Simulation summary

crystal & case & theory & remark & E$_{bind}$(H) w.r.t. H_i 7.0 Å into 4H-SiC, positive if bound, E$_{F}$ at VBM(4H-SiC) [eV] \\
\hline
P on Si's site with added H near the interface of SiO2 on the polar faces of 4H-SiC & 3.2 Å into the 4H-SiC from interface 1, the Si face, (0001), of 4H-SiC against SiO2 & r²SCAN & one site in one model; the passivant doesn't stay bonded at the defect; not checked against measurements & -0.29 \\